DFT results

crystal, case, functional, remark, result
"N-adsorbed Cu(111) (θ = 6.1 N/nm², initially adsorbate-free surface)", "reaction N(g) → N(surface), 0.66 nm² supercell", rev-vdW-DF2//r2SCAN+rVV10, "r2SCAN+rVV10 missed its lab check; a rebuilt layer, which a real surface needn't reach", average reaction energy from zero to this coverage -3.96 eV
"initially bare Al(110), after adsorbing 4.4 N per nm²", "reaction N(g) → N(surface), 0.90 nm² cell", RPBE//r2SCAN+rVV10, "r2SCAN+rVV10 missed its lab check; a rebuilt layer, which a real surface needn't reach", average reaction energy from zero to this coverage -6.10 eV
"initially clean anatase TiO2(101) after substitution of 7.8 O atoms per nm², each by 2 Cl", "reaction O(surface) + 2 HCl(g) → 2 Cl(surface) + H2O(g), 1.16 nm² supercell", rev-vdW-DF2//r2SCAN+rVV10, "not checked against measurements; a rebuilt layer, which a real surface needn't reach", average reaction energy from zero to this coverage -0.47 eV; average reaction energy from 5.2 per nm² to this coverage -0.22 eV
"rearranged form of amorphous HfO2 with F, after replacing 5.0 O per nm² by 2 F each", "reaction O(surface) + F2(g) → 2 F(surface) + 1/2 O2(g), 1.20 nm² cell", RPBE//r2SCAN+rVV10, "not checked against measurements; a rebuilt layer, which a real surface needn't reach; one patch of a glass that a learned potential made", average reaction energy from zero to this coverage -4.10 eV
"partially I-substituted Si(111):H (one H per top Si atom, 5.2 H nm⁻² exchanged for I)", "reaction H(surface) + 1/2 I2(g) → I(surface) + 1/2 H2(g), 1.15 nm² supercell", r2SCAN+rVV10, this method missed its lab check on metals, average reaction energy from zero to this coverage -0.90 eV
"AlN(10-10), with one OH on each top Al and one H on each top N, after replacing 4.3 OH per nm² by F", "reaction OH(surface) + 1/2 F2(g) → F(surface) + 1/2 O2(g) + 1/2 H2(g), 0.93 nm² cell", HSE06//r2SCAN+rVV10, not checked against measurements; the starting surface has a lower form, average reaction energy from zero to this coverage -0.77 eV
"initially bare Si0.5Ge0.5(100), with buckled dimers (p(2×2)), after adsorbing 9.8 F per nm²", "reaction F(g) → F(surface), 1.23 nm² supercell", rev-vdW-DF2//r2SCAN+rVV10, "r2SCAN+rVV10 missed its lab check on metals; a rebuilt layer, which a real surface needn't reach; one random arrangement of the alloy", average reaction energy from zero to this coverage -5.44 eV